Calculations on UIrGa5 (P4/mmm) (+1.5% uniaxial strain along [100], other dimensions held) with r2SCAN yield a density of states N(E) averaged over approximately EF ± 0.2 eV of 0.438 states/eV per atom, a total energy per atom referenced to zero strain of 3.016 meV atom⁻¹ and a tension-positive uniaxial stress of 3.526 GPa.

With r2SCAN, we obtain for Y4Rh3Pt (P4/mmm) a density of states N(E) averaged over approximately EF ± 0.2 eV of 0.495 states/eV per atom.

With r2SCAN, we obtain for MgRuIn (Amm2) (-3.6% (001) biaxial strain) (remark: doubtful: the average over energy may be far from the value at the Fermi level itself, and can even change the other way) a density of states N(E) averaged over approximately EF ± 0.2 eV of 0.385 states/eV per atom.

Calculations on U2NiZnSn2 (P-6m2) (+3% (0001) biaxial strain) with PBEsol yield a density of states N(E) averaged over approximately EF ± 0.2 eV of 1.323 states/eV per atom, a spin polarization near the Fermi level of 29.09 %, a total energy per atom referenced to zero strain of 15.79 meV atom⁻¹ and an average in-plane normal stress (+ tensile, − compressive) of 4.867 GPa.

With OFR2, we obtain for CaCuO2 (P21/m) (P = 6 GPa) a density of states N(E) averaged over approximately EF ± 0.2 eV of 0.237 states/eV per atom.

Calculations on ScTi2As (Cmcm) (same cell size and shape as ScZr2As) with r²SCAN+D3(BJ) yield a density of states N(E) averaged over approximately EF ± 0.2 eV of 1.209 states/eV per atom.

With PBEsol, we obtain for platinum monosulfide (P63mc) a density of states N(E) averaged over approximately EF ± 0.2 eV of 0.675 states/eV per atom, an average band velocity magnitude at EF of 4.358 10⁵ m/s and a ΔE relative to P42/mmc of 432.0 meV atom⁻¹.

With HSE06, we obtain for ordered InZrSe1.5S1.5 (Pm) a density of states N(E) averaged over approximately EF ± 0.2 eV of 0.394 states/eV per atom.

With r2SCAN, we obtain for YSc2GaC (P4/mmm) a density of states N(E) averaged over approximately EF ± 0.2 eV of 0.153 states/eV per atom, a Hill-averaged shear modulus GH of 82.94 GPa, an isotropic Young's modulus in the Voigt–Reuss–Hill (VRH) scheme of 194.1 GPa, a stiffness matrix element C11 of 221.2 GPa, a stiffness matrix element C12 of 48.24 GPa and a stiffness matrix element C13 of 29.73 GPa.

Calculations on Ti5Cr (Cmmm) with r2SCAN yield a density of states N(E) averaged over approximately EF ± 0.2 eV of 1.119 states/eV per atom.

Calculations on Mg4CeNdSi4 (I4/mmm) with optB88-vdW+U yield a density of states N(E) averaged over approximately EF ± 0.2 eV of 2.161 states/eV per atom, a spin polarization near the Fermi level of 71.20 % and a highest spin moment of any atom of 1.864 Bohr magnetons.

With r2SCAN, we obtain for Ag2Zn3Ga3 (R32) a density of states N(E) averaged over approximately EF ± 0.2 eV of 0.173 states/eV per atom.

With rVV10, we obtain for Zr3Se2Te4 (P-3m1) a density of states N(E) averaged over approximately EF ± 0.2 eV of 0.315 states/eV per atom, a Hill-averaged shear modulus GH of 19.97 GPa, an isotropic Young's modulus in the Voigt–Reuss–Hill (VRH) scheme of 49.37 GPa, a stiffness matrix element C11 of 78.78 GPa, a stiffness matrix element C12 of 17.47 GPa and a stiffness matrix element C13 of 14.09 GPa.

Calculations on PtTaF6 (Fm-3m) with rMS-RPBEl yield a density of states N(E) averaged over approximately EF ± 0.2 eV of 0.989 states/eV per atom.

With v2-sregTM, we obtain for RuSn2 (Fm-3m) a density of states N(E) averaged over approximately EF ± 0.2 eV of 0.838 states/eV per atom and an average band velocity magnitude at EF of 5.276 10⁵ m/s.

With SOGGA, we obtain for Nb2TaV2Al (C2/m) (+4.5% shear strain between [001] and [010]) a density of states N(E) averaged over approximately EF ± 0.2 eV of 0.943 states/eV per atom, a total energy per atom referenced to zero strain of 7.524 meV atom⁻¹ and a stress in shear of 3.407 GPa.

Calculations on Au2CuIn4 (R-3m) with r²SCAN+rVV10 yield a density of states N(E) averaged over approximately EF ± 0.2 eV of 0.364 states/eV per atom.

With PBEsol, we obtain for Pb2SiGe2 (Cm) a density of states N(E) averaged over approximately EF ± 0.2 eV of 0.163 states/eV per atom.

With r2SCAN, we obtain for Mg2Y3Sn (P-3m1) a density of states N(E) averaged over approximately EF ± 0.2 eV of 0.598 states/eV per atom.

Calculations on TaCoAl (P-62m) with r2SCAN yield a density of states N(E) averaged over approximately EF ± 0.2 eV of 0.431 states/eV per atom.

Calculations on TiMn2Al (P4/mmm) with PBEsol+SOC yield a density of states N(E) averaged over approximately EF ± 0.2 eV of 0.601 states/eV per atom, a highest spin moment of any atom of 1.730 Bohr magnetons and a magnitude of the largest atomic orbital magnetic moment of 0.030 Bohr magnetons.

Calculations on Ru4Pd4Ni (I4/mmm) (uniaxial strain ε = +1% along [001]) with r2SCAN yield a density of states N(E) averaged over approximately EF ± 0.2 eV of 1.435 states/eV per atom, a total energy per atom referenced to zero strain of 0.966 meV atom⁻¹ and a tension-positive uniaxial stress of 2.357 GPa.

Calculations on HfSnPtSe6 (P3m1) (same cell size and shape as HfSnPtS6) with r2SCAN yield a density of states N(E) averaged over approximately EF ± 0.2 eV of 0.075 states/eV per atom.

Calculations on Ni2CuTi5 (Imm2) (same cell size and shape as Ni2CuAl5) with PBEsol yield a density of states N(E) averaged over approximately EF ± 0.2 eV of 1.364 states/eV per atom, a Hill-averaged shear modulus GH of 34.67 GPa, an isotropic Young's modulus in the Voigt–Reuss–Hill (VRH) scheme of 97.90 GPa, a VRH Poisson's ratio of 0.412, a polycrystalline P-wave velocity of 5.896 km s⁻¹ and a vt (polycrystal) of 2.283 km s⁻¹.